Formula & Space group & Case & Method & Remark & Result \\
\hline
β-manganese(IV) oxide(001) & - & 7.1 Å thin film & PW91 & not the ground state & total magnetic moment per atom 0.85 μ_B/atom \\
IrTiO$_4$ & Cmmm & V$_{Ti}^{0}$, 24-atom supercell, elemental reference states & DFT-PBEsol & doubtful: it includes the strain energy of another functional's geometry & formation energy E$_f$ 9.42 eV \\
NbTiC$_2$(110) & P4/mmm & 8.8 Å thin film & DFT-PBEsol & - & N(E) within ~0.2 eV of E$_F$ 0.231 states/eV per atom \\
BiSbSe$_2$Te & - & I$_{Te}$ in a sheet, 1 in every 7 substituted & DFT-PBEsol & - & substitutional energy -0.05 eV \\
Al$_5$P$_3$As$_2$ & Cm & V$_{P}^{0}$ (site 3 of 3), 30 atoms/cell & WC & doubtful & total spin moment m$_s$ of the cell 0.332 μ_B; largest atomic spin magnetic moment 0.074 μ_B \\
BiSb$_3$Te$_4$Se$_2$ & - & nanosheet & DFT-PBE & - & nearest-neighbor distance averaged over all atoms 2.961 Å; vertical height h between the lowest and highest atoms 7.351 Å; cell parameter a 4.255 Å; b 7.386 Å; mean Bi–neighbor distance (6 nearest neighbors) 3.155 Å; mean Sb–neighbor distance (6 nearest neighbors) 3.047 Å \\
MoNbS$_4$ & C2/m & nanosheet, thickness 1 layer & DFT (LDA) & - & N(E) within ~0.2 eV of E$_F$ 0.535 states/eV per atom \\
silicon(IV) oxide & - & (001) surface slab, roughly 9 Å in thickness, outermost O sites occupied by S & HSE06@PBE & - & ionization potential (IP) 7.91 eV \\
Fe2GeSi & P21 & - & PET-OMat-S (machine-learned potential) & - & shear modulus (VRH average) 107.9 GPa; Hill-averaged Young's modulus 268.7 GPa \\
GaAlPAs(010) & Pmc2$_1$ & 20.4 Å thin film & DFT-PBE & - & calculated band gap E$_g$ 1.04 eV \\
ZrHf$_2$S$_3$Se$_3$ & P3m1 & Nb$_{Hf}$ (site 2 of 2), 12.5% Nb substitution & hybrid DFT (HSE06) & - & calculated widest band gap in the vicinity of the Fermi level 0.306 eV; calculated highest occupied to lowest unoccupied eigenvalue gap 0.000 eV; total spin moment m$_s$ of the cell 1 μ_B; largest atomic spin magnetic moment 0.683 μ_B \\
NbCrN & P4/nmm & (100) surface, 7.5 Å film & DFT-PBEsol & doubtful & calculated band gap E$_g$ 0.00 eV \\